Simulation summary

Na3NiRh3O8 [R-3m]
functional: r²SCAN+U
magnetic moment on the nickel atom: 1.52 μB
magnetic moment on the rhodium atom: -0.31 μB

Br5 Cs2 Cu2 [C2/m]
functional: DFT-HSE06
computed band gap: 0.00 eV

Pt2ScO6 [P-31m]
functional: DFT-r2SCAN
unscreened plasma energy of the conduction electrons: 1.53 eV
unscreened plasma energy (minimum over polarisation directions): 1.31 eV
energy of the lowest-lying plasmon: 10.22 eV
solar absorptance of an opaque sample: 79 %
visible transmittance T_vis at a film thickness of 10 nm: 80 %
width of the hyperbolic region: 0.00 eV

PdC10N2H10I2 [C2/m]
functional: r²SCAN+rVV10
C 2p orbital occupancy per atom: 2.9
centre of gravity of the occupied C 2p states with respect to the top of the valence band: -5.74 eV
I 5p orbital occupancy per atom: 5.4
centre of gravity of the occupied I 5p states with respect to the top of the valence band: -1.11 eV

Fe1 Nb1 Rh2 [P4/mmm]
functional: DFT-r2SCAN
unscreened plasma energy of the conduction electrons: 5.02 eV
unscreened plasma energy (minimum over polarisation directions): 4.89 eV
energy of the lowest-lying plasmon: 9.57 eV
solar absorptance of an opaque sample: 39 %
visible transmittance T_vis at a film thickness of 10 nm: 8 %
width of the hyperbolic region: 0.00 eV

Cl3 Cs2 I1 Pd1 [Amm2]
functional: r²SCAN+rVV10
computed minimum direct energy gap: 1.49 eV
computed band gap with SOC: 1.39 eV

Zr6GaTe2 [P-62m]
functional: DFT-r2SCAN
volume: 21.9 A^3/atom

Ag1 Ir3 Sc4 [P4/mmm]
functional: DFT-r2SCAN
width of the hyperbolic region: 0.00 eV
interband ε2 averaged over 800–2500 nm: 47

C1 Ni1 Si1 Y1 [P4/nmm]
functional: DFT-r2SCAN
ε″ (interband, 0.5 eV): 6.5
ε″ (interband, 0.75 eV): 8.6
ε″ (interband, 1 eV): 21
ε″ (interband, 1.25 eV): 29
ε″ (interband, 1.5 eV): 18
ε″ (interband, 2 eV): 11

Ba1 P1 Pt3 [P4/nmm]
functional: DFT-r2SCAN
volume: 19.5 A^3/atom

Ca1 Ge2 Pt1 [Cmcm]
functional: DFT-r2SCAN
interband ε2 averaged over 800–2500 nm: 24

Ni1 Sn2 Y1 [Immm]
functional: DFT-r2SCAN
real dielectric function ε1(633 nm): 3.7
imaginary relative permittivity (2nk) at 633 nm: 23

F4 La2 Se1 [P42/mnm]
functional: DFT-r2SCAN
C11: 113 GPa
C12: 88.4 GPa
C13: 70.8 GPa
C33: 183 GPa
C44: 52.2 GPa
C66: 47.6 GPa

Pt2ZnAl [I4/mmm]
functional: DFT-r2SCAN
ε″ (interband, 3 eV): 13
ε″ (interband, 5 eV): 6.1

Zr3As2P [Immm]
functional: DFT-r2SCAN
ΔEf: -1.36 eV per atom

Nb1 Ti1 V4 [F-43m]
functional: DFT-r2SCAN
magnetic moment on the titanium atom: 0.24 μB
magnetic moment on the niobium atom: 0.05 μB
magnetic moment on the vanadium atom: 0.18 μB